Calculated properties

MoS2 doped to 10^20.65 cm⁻³ with niobium, grown at 600 °C in 10^−3.5 bar of hydrogen with the anion chemical potential a fraction 0.6 of the way from the anion-poor to the anion-rich limit, and subsequently annealed at 600 °C by our DFT code (r2SCAN) (remark: hydrogen from H2 or its compound with the anion, whichever gives it the lower chemical potential) → log10 of the hole concentration in cm⁻³ 20.65, thermal ionisation energy of the acceptor 0.0980 eV, log10 of the solid solubility limit in atoms/cm³ 20.32, supersaturation in energy terms 0.170 eV
AlSb–AlAs alloy (33% AlAs) doped with Zn to 10^18.2 cm⁻³ and grown at 750 °C at anion share 0.5 by HSE (33% exact exchange) defect energies in mass action → log10 of the hole concentration in cm⁻³ 17.97, supersaturation in energy terms -0.577 eV
InSe–GaSe alloy (10% GaSe) doped with Cd to 10^16.65 cm⁻³ and grown at 650 °C at anion share 0.75 by our DFT code (r2SCAN) → log10 of the hole concentration in cm⁻³ 16.59, log10 of the solid solubility limit in atoms/cm³ 18.14, supersaturation in energy terms -0.331 eV
Mg- and O-doped GaAs (N_Mg = 10^16.5 cm⁻³, N_O = 10^15 cm⁻³, T_growth = 800 °C, anion share = 0.25) by our DFT code (r2SCAN) → log10 of the hole concentration in cm⁻³ 16.54, log₁₀(compensating charge density/cm⁻³) 13.49, supersaturation in energy terms 0.840 eV
GaSe containing 10^17.5 Be atoms/cm³, grown at 700 °C and anion richness 1 (0 = anion-poor, 1 = anion-rich) by VASP (PBEsol) → log10 of the hole concentration in cm⁻³ 17.16, thermal ionisation energy of the acceptor 0.115 eV, log₁₀(compensating charge density/cm⁻³) 15.63, supersaturation in energy terms -0.0292 eV
MoSe2 containing 10^17.6 Nb atoms/cm³, grown at 1100 °C and anion richness 0.65 (0 = anion-poor, 1 = anion-rich) by VASP (PBEsol) → log10 of the hole concentration in cm⁻³ 17.42, thermal ionisation energy of the acceptor 0.0840 eV, log10 of the solid solubility limit in atoms/cm³ 21.17, supersaturation in energy terms -1.55 eV
WSe2, doped with 10^19.9 cm⁻³ Nb, grown at 900 °C with anion share 0.6 by VASP (PBEsol with hybrid band edges) → log10 of the hole concentration in cm⁻³ 19.13, log10 of the solid solubility limit in atoms/cm³ 20.69, supersaturation in energy terms -0.491 eV
GaAs doped to 10^19.3 cm⁻³ with zinc, grown at 400 °C in 10^−3 bar of hydrogen with the anion chemical potential a fraction 0.45 of the way from the anion-poor to the anion-rich limit, and subsequently annealed at 350 °C by VASP (PBEsol) → log10 of the hole concentration in cm⁻³ 19.30, thermal ionisation energy of the acceptor 0.0212 eV, supersaturation in energy terms -0.228 eV
WS2 containing 10^20.6 Ta atoms/cm³, grown at 600 °C and anion richness 0.6 (0 = anion-poor, 1 = anion-rich) by VASP (PBEsol with hybrid band edges) → log10 of the hole concentration in cm⁻³ 20.60, supersaturation in energy terms 0.280 eV
aluminum-doped germanium grown at 580 °C with a dopant concentration of 10^20.2 cm⁻³ by our DFT code (r2SCAN) → log10 of the hole concentration in cm⁻³ 20.20, thermal ionisation energy of the acceptor 0.00709 eV, supersaturation in energy terms -0.263 eV
MoS2 with 5% WS2, doped with 10^20.6 cm⁻³ Ta, grown at 800 °C with anion share 1 and 10^−4 bar of hydrogen, annealed at 675 °C by VASP (PBEsol) (remark: hydrogen from H2 or its compound with the anion, whichever gives it the lower chemical potential) → log10 of the hole concentration in cm⁻³ 20.60, thermal ionisation energy of the acceptor 0.0986 eV, supersaturation in energy terms 0.0702 eV
SnS doped to 10^20 cm⁻³ with lithium, grown at 700 °C in 10^−4 bar of hydrogen with the anion chemical potential a fraction 1 of the way from the anion-poor to the anion-rich limit, and subsequently annealed at 350 °C by VASP (PBEsol with hybrid band edges) (remark: hydrogen from H2 or its compound with the anion, whichever gives it the lower chemical potential) → log10 of the hole concentration in cm⁻³ 20.08, log₁₀(compensating charge density/cm⁻³) 16.29
10^18.5 cm⁻³ Al-doped 4H-SiC from growth at 1900 °C and anion share 1 by VASP (PBEsol with hybrid band edges) → log10 of the hole concentration in cm⁻³ 16.24, log₁₀(compensating charge density/cm⁻³) 14.42, supersaturation in energy terms -1.10 eV
CdTe containing 10^18.35 As atoms/cm³, grown at 950 °C and anion richness 0.3 (0 = anion-poor, 1 = anion-rich) by VASP (PBEsol with hybrid band edges) → log10 of the hole concentration in cm⁻³ 17.71, thermal ionisation energy of the acceptor 0.0729 eV, log₁₀(compensating charge density/cm⁻³) 17.98, supersaturation in energy terms -0.259 eV
Ge, doped with 10^17.9 cm⁻³ Ga, grown at 750 °C by VASP (PBEsol with hybrid band edges) → log10 of the hole concentration in cm⁻³ 17.90, supersaturation in energy terms -1.07 eV
CuAlS2 grown at 950 °C (anion share 1, Cu share 1) with Zn at a doping level of 10^16 cm⁻³ by VASP (PBEsol with hybrid band edges) → log10 of the hole concentration in cm⁻³ 16.03, log10 of the solid solubility limit in atoms/cm³ 21.06, supersaturation in energy terms -1.36 eV